Calculated properties

Q: What does ωB97M-V//ωB97X-D3(BJ) give for the gas-phase DEA reaction e⁻ + AlS → Al⁻ + S (remark: not checked against measurements)?
A: The thermochemical reaction threshold ΔE(0 K) is 3.84 eV.